{"compound": "NiTe", "space_group": "R-3m", "method": "GGA-PBEsol", "remark": "without dispersion, so weakly bound layers or chains may lie too far apart", "a-axis length of the hexagonal cell [Å]": 3.790, "hexagonal lattice constant c [Å]": 19.644}
{"compound": "amorphous SiO2 with 4.1 OH per nm²", "system": "Hf atom (in C3H8HfN; bonded to N, and to 4 O of the surface) of the adsorbed product of the step O-H* + (O)2Hf(NEtMe)2* → (O)3Hf(NEtMe)* + HNEtMe (earlier: Hf(NEtMe)4 binds at O-H and loses NEtMe as HNEtMe, then the grafted group loses NEtMe as HNEtMe to another O-H), coverage 0.69 per nm²", "method": "r²SCAN on r²SCAN+rVV10 geometries", "remark": "one small patch, and a learned potential made the glass; the surface is metastable, as it has a lower form; the product may have lower forms", "net Bader charge of the hafnium atom in the ground state [e]": 2.54, "Bader charge of Hf with the core hole (hole charge included) [e]": 2.64, "change in adsorbate Bader electron population from the ground state to the core-hole state (overestimates electron transfer)": 0.52}
{"compound": "polar orthorhombic (Pca21) Hf0.5Zr0.5O2 with Sc on 6.25% of the cation sites and Ta on 6.25% of the cation sites", "system": "stress-free, one quasi-random Hf14Zr14Sc2Ta2O64 cell, uniform polarization reversal with the polar and spacer layers swapping roles", "method": "r²SCAN+rVV10", "remark": "not checked against measurements; another path to the same state is lower", "activation barrier for ferroelectric switching [meV per formula unit]": 87.5}
{"compound": "polar orthorhombic (Pca21) HfO2 with Ce on 12.5% of the cation sites, with the dopants clustered on neighbouring sites", "system": "stress-free, Hf28Ce4O64 cell", "method": "HSE06 on r²SCAN+rVV10 geometries", "remark": "not checked against measurements", "calculated band gap (counting any defect levels) [eV]": 3.90}